DFT results

At the HSE06 on r²SCAN geometries level, an H atom (neighbours Zn at 1.64 Å (which has 3 O), Zn at 1.80 Å (3 O); nearest O at 2.85 and 2.92 Å) at an O vacancy holding one H (charge 0; as H on metal; the missing O was bonded to 1 In and 3 Zn; nearest metals Zn at 1.8 Å, Zn at 2.3 Å, Zn at 2.3 Å, In at 3.1 Å and Zn at 3.6 Å) in In-Ga-Zn oxide (amorphous, 2:1:2 metal atomic ratio) (remark: not checked against measurements; a learned potential made the glass; this form is never the stable one in HSE06) shows an isotropic ¹H HFCC of 62 MHz, a ¹H hyperfine coupling tensor principal component (smallest in magnitude) of 58.3 MHz, a middle eigenvalue of the ¹H hyperfine matrix (ordered by magnitude) of 59.1 MHz and a ¹H hyperfine coupling tensor principal component (largest in magnitude) of 68.5 MHz.